Simulation summary

[PBEsol] wurtzite aluminum nitride (space group P6_3mc), -1% uniaxial deformation along [0001]: calculated direct band gap = 4.088 eV; vs experiment: unstrained AlN (wurtzite, P63mc): band gap 6.23 eV
[RS-DDH] trigonal Br6IrLiRb2 (space group P-3m1), biaxially strained by +2.4% in the (11-20) plane, cell otherwise fixed: calculated Eg = 4.4 eV